Computed values

Within PET-MAD-S 1.6 (machine-learned potential), NaNbWO6 (space group P-421m) (-0.5% biaxial strain in the (001) plane) is found to have an E<sub>strain</sub> of 0.492 meV/atom and a direction-averaged in-plane stress σ<sub>ip</sub> (positive for tension) of -1.282 GPa.

delafossite CuAlO<sub>2</sub> (space group R-3m) (under uniaxial strain of -2% in the [0001] direction) was studied in DFT (r2SCAN), where its E<sub>strain</sub> equals 7.467 meV/atom and its stress along the uniaxial loading direction (positive for tension) equals -11.76 GPa.

Within SevenNet-l3i5 (machine-learned potential), orthorhombic Fe<sub>3</sub>Co<sub>3</sub>Pt<sub>2</sub> (space group Fmmm) (-1.5% (010) biaxial strain) is found to have an E<sub>strain</sub> of 5.768 meV/atom and a direction-averaged in-plane stress σ<sub>ip</sub> (positive for tension) of -5.104 GPa.

tetragonal SrAg<sub>4</sub> (space group I4/mmm) (-0.8% (100) biaxial strain) was studied in PET-MAD-S 1.6 (machine-learned potential), where its E<sub>strain</sub> equals 0.366 meV/atom and its direction-averaged in-plane stress σ<sub>ip</sub> (positive for tension) equals -0.334 GPa.

orthorhombic Nb<sub>3</sub>GaN (space group Cmcm) (+0.8% (001) biaxial strain) was studied in MACE-MPA-0 (machine-learned potential), where its E<sub>strain</sub> equals 1.734 meV/atom and its direction-averaged in-plane stress σ<sub>ip</sub> (positive for tension) equals 2.331 GPa.

tetragonal UCo<sub>5</sub>Si<sub>3</sub> (space group P4/mmm) (+2.25% equibiaxial strain in (001), other strain components zero) was studied in MACE-MPA-0 (machine-learned potential), where its E<sub>strain</sub> equals 13.57 meV/atom and its direction-averaged in-plane stress σ<sub>ip</sub> (positive for tension) equals 7.185 GPa.

orthorhombic Fe<sub>2</sub>Pd<sub>3</sub>Pt<sub>2</sub>Ni (space group Amm2) (under uniaxial strain of -4.5% in the [010] direction) was studied in DFT (r2SCAN) (remark: doubtful), where its E<sub>strain</sub> equals 27.26 meV/atom.

Within DFT (PBEsol), stannite Cu<sub>2</sub>CdGeSe<sub>4</sub> (under uniaxial strain of +1.2% in the [110] direction) is found to have an E<sub>strain</sub> of 0.612 meV/atom and a stress along the uniaxial loading direction (positive for tension) of 0.832 GPa.

Within MACE-MPA-0 (machine-learned potential), cubic TiMnCoGa (space group F-43m) (-2.4% (001) biaxial strain) is found to have an E<sub>strain</sub> of 8.472 meV/atom and a direction-averaged in-plane stress σ<sub>ip</sub> (positive for tension) of -4.177 GPa.

Within DFT (PBEsol), orthorhombic ordered Sn<sub>0.1</sub>Ge<sub>0.3</sub>Si<sub>0.6</sub> (space group Imm2) (shear strain of +1.5% between the [001] and [010] directions) is found to have an E<sub>strain</sub> of 0.940 meV/atom and a shear stress of 0.912 GPa.

orthorhombic Fe<sub>5</sub>Co<sub>5</sub>PtNi (space group Imm2) (-1% (001) biaxial strain) was studied in EAM (force field), where its E<sub>strain</sub> equals 1.011 meV/atom and its direction-averaged in-plane stress σ<sub>ip</sub> (positive for tension) equals -1.410 GPa.

cubic AlN (space group Fm-3m) (under uniaxial strain of +1.5% in the [001] direction) was studied in CHGNet 0.3.0+D3(BJ) (machine-learned potential), where its E<sub>strain</sub> equals 1.665 meV/atom and its stress along the uniaxial loading direction (positive for tension) equals 4.018 GPa.

tetragonal WNi<sub>8</sub> (space group I4/mmm) (under uniaxial strain of +1.2% in the [100] direction) was studied in PET-OMat-S (machine-learned potential), where its E<sub>strain</sub> equals 1.249 meV/atom and its stress along the uniaxial loading direction (positive for tension) equals 2.886 GPa.

Within MACE-MPA-0 (machine-learned potential), orthorhombic TiSn<sub>3</sub>O<sub>8</sub> (space group Immm) (-1% (001) biaxial strain) is found to have an E<sub>strain</sub> of 3.587 meV/atom and a direction-averaged in-plane stress σ<sub>ip</sub> (positive for tension) of -4.869 GPa.

Within DFT (r2SCAN), monoclinic ordered Cs<sub>0.5</sub>K<sub>0.5</sub>AuCl<sub>4</sub> (space group C2) (shear strain of +4.5% between the [010] and [001] directions) is found to have an E<sub>strain</sub> of 1.638 meV/atom and a shear stress of 0.382 GPa.

Within rev-vdW-DF2, hexagonal GeSb<sub>4</sub>Te<sub>7</sub> (space group P-3m1) (shear strain of +4.5% between the [11-20] and [1-100] directions) is found to have an E<sub>strain</sub> of 6.271 meV/atom and a shear stress of 1.411 GPa.